* CaIn2SnBi2 (Pmc21), (010) surface, 10.7 Å film: r²SCAN (remark: doubtful: this method may have relaxed the cell to another structure than the given one) DOS near E_F (about ±0.2 eV) 0.208 states/eV per atom